{"formula": "Cs3AuO", "sg": "Pm-3m, no. 221", "xc": "PBEsol", "bulk modulus [GPa]": 16}
{"formula": "Hg3Mg4Se7", "sg": "R3, no. 146", "xc": "HSE06", "volume [Å³/atom]": 27.6}
{"formula": "Ti2RhC", "sg": "P6_3/mmc, no. 194", "xc": "LDA", "formation energy [eV/atom]": -0.78}
{"formula": "CV2", "sg": "P-3m1, no. 164", "case": "under uniaxial strain of +2.4% in the [11-20] direction", "xc": "PBEsol", "remark": "doubtful: a reported test of magnetic order or of stability may not show what is said of it", "energy relative to the unstrained cell [meV/atom]": -1.640}
{"formula": "H2SeCl", "sg": "P1", "case": "at 4 GPa", "xc": "r2SCAN+D3(BJ)", "volume [Å³/atom]": 15.2}
{"formula": "AgCuHgPbTe4", "sg": "I-4, no. 82", "xc": "HSE06", "formation energy [eV/atom]": -0.20}
{"formula": "MgBiSbF8", "sg": "Cm, no. 8", "xc": "PET-MAD-S 1.6+D3(BJ) (machine-learned potential)", "volume [Å³/atom]": 13.9}
{"formula": "MgCdSeS", "sg": "Pmm2, no. 25", "case": "-2.25% isotropic strain within the (001) plane", "xc": "HSE03", "volume [Å³/atom]": 19.9}
{"formula": "NaN3", "sg": "C2/m, no. 12", "xc": "AM05", "computed band gap [eV]": 3.89}
{"formula": "A-La2O3", "experiment": "La2O3 (C-form, Ia-3): optical gap = 5.6 eV (film, onset of strong absorption, UV absorption edge)", "xc": "LDA", "computed smallest direct gap [eV]": 3.803}
{"formula": "Ta2Nb3Bi", "sg": "Amm2", "xc": "SevenNet-l3i5 (machine-learned potential)", "remark": "doubtful: it relaxed to a cell whose proportions differ from the given one's by over 8%", "bulk modulus [GPa]": 170}
{"formula": "K2MgH3F", "sg": "Immm, no. 71", "case": "+2% isotropic strain within the (001) plane", "xc": "LDA", "energy relative to the unstrained cell [meV/atom]": 2.497, "mean in-plane stress, positive in tension [GPa]": 1.521}
{"formula": "stannite Cu2CdSiTe4", "case": "+0.5% isotropic strain within the (001) plane", "xc": "r²SCAN", "remark": "without LO-TO splitting", "highest zone-center phonon frequency [cm-1]": 348}
{"formula": "PtPdAgAl", "sg": "P4mm, no. 99", "xc": "r²SCAN", "density of states within about 0.2 eV of the Fermi level [states/eV per atom]": 0.250, "mean Fermi velocity [10⁵ m/s]": 10.04, "Drude plasma energy (mean over directions) [eV]": 6.979, "Drude plasma energy (in the basal plane) [eV]": 6.552, "Drude plasma energy (along c) [eV]": 7.763, "resistivity times mean free path, ρλ (mean over directions) [10⁻¹⁶ Ω m²]": 11.37}
{"formula": "La6Sb3Se2S", "sg": "C2/m", "case": "+3% uniaxial strain along [010]", "xc": "r²SCAN", "remark": "without LO-TO splitting", "highest zone-center phonon frequency [cm-1]": 194}
{"formula": "MgGeN2", "sg": "P6_3/mmc, no. 194", "case": "lattice fixed to that of FeGeN2", "xc": "PBEsol", "density of states within about 0.2 eV of the Fermi level [states/eV per atom]": 0.636}
{"formula": "LaEr2NC2", "sg": "P-3m1, no. 164", "xc": "MACE-MPA-0 (machine-learned potential)", "shear modulus (Hill average) [GPa]": 44.69, "Young's modulus (Hill average) [GPa]": 117.0, "elastic constant C11 [GPa]": 160.9, "elastic constant C12 [GPa]": 54.94, "elastic constant C13 [GPa]": 74.00, "elastic constant C33 [GPa]": 204.9}
{"formula": "In2Ga2P3Bi", "sg": "R3m, no. 160", "xc": "r²SCAN", "density of states within about 0.2 eV of the Fermi level [states/eV per atom]": 0.053}
{"formula": "3R-WS2", "sg": "R3m", "case": "+6.75% shear strain between [11-20] and [0001]", "xc": "r2SCAN+D3(BJ)+SOC", "energy relative to the unstrained cell [meV/atom]": 4.084, "shear stress [GPa]": 1.048}
{"formula": "pretulite (ScPO4)", "xc": "PBEsol", "formation energy [eV/atom]": -3.02}
{"formula": "YZn2AlSi", "sg": "Imm2", "xc": "r²SCAN", "density of states within about 0.2 eV of the Fermi level [states/eV per atom]": 0.314, "Drude plasma energy (mean over directions) [eV]": 3.234, "resistivity times mean free path, ρλ (mean over directions) [10⁻¹⁶ Ω m²]": 26.55}
{"formula": "CaPdRuSiGe", "sg": "C222_1, no. 20", "xc": "rMS-RPBEl", "volume [Å³/atom]": 17.6}
{"formula": "Fr2MnI6", "sg": "Fm-3m, no. 225", "xc": "r²SCAN", "net magnetic moment [μB/atom]": 0.33}
{"formula": "RhGaS", "sg": "Pmn21", "case": "+2% uniaxial strain along [010], other dimensions held", "xc": "PBEsol", "lowest optical phonon at the zone centre (negative if imaginary) [cm⁻¹]": 81.78}
{"formula": "FrK4Br5", "sg": "Immm, no. 71", "case": "under uniaxial strain of +2.4% in the [010] direction", "xc": "HLE16", "mean electronic relative permittivity": 2.074, "long-wavelength refractive index (mean over directions)": 1.440}
{"formula": "SnGeSe4", "sg": "P-42c, no. 112", "xc": "PET-OMat-S (machine-learned potential)", "lowest optical phonon at the zone centre (negative if imaginary) [cm⁻¹]": 44.53, "mean lattice thermal conductivity at 300 K [W/(m K)]": 1.004, "lattice thermal conductivity across the c axis at 300 K [W/(m K)]": 0.979, "lattice thermal conductivity along the c axis at 300 K [W/(m K)]": 1.055, "mean lattice thermal conductivity at 300 K with a single isotope of each element [W/(m K)]": 1.019}
{"formula": "Al4PAs3", "sg": "P-4m2, no. 115", "case": "+2% isotropic strain within the (001) plane", "xc": "PET-MAD-S 1.6+D3(BJ) (machine-learned potential)", "mean lattice thermal conductivity at 300 K [W/(m K)]": 56.98, "lattice thermal conductivity across the c axis at 300 K [W/(m K)]": 63.33, "lattice thermal conductivity along the c axis at 300 K [W/(m K)]": 44.26, "mean lattice thermal conductivity at 300 K with a single isotope of each element [W/(m K)]": 56.98}
{"formula": "In4AlP4Sb", "sg": "Imm2, no. 44", "case": "under uniaxial strain of -0.75% in the [010] direction", "xc": "r²SCAN", "energy relative to the unstrained cell [meV/atom]": 0.427, "uniaxial stress, positive in tension [GPa]": -0.698}
{"formula": "BeZnGe2As4", "sg": "I-4, no. 82", "case": "under uniaxial strain of -1% in the [110] direction", "xc": "r²SCAN", "remark": "without LO-TO splitting", "highest zone-center phonon frequency [cm-1]": 514}
{"formula": "Cd3Hg2S4Te", "sg": "Imm2, no. 44", "case": "+3% isotropic strain within the (100) plane", "xc": "PBEsol", "remark": "doubtful: it relaxed to a cell whose proportions differ from the given one's by over 8%", "lowest optical phonon at the zone centre (negative if imaginary) [cm⁻¹]": 19.41}
{"formula": "Mg6In2N", "sg": "Fm-3m, no. 225", "xc": "WC", "formation energy [eV/atom]": -0.29}
{"formula": "Pb2MgSSe2", "sg": "Imm2, no. 44", "xc": "HISS", "computed band gap [eV]": 1.15}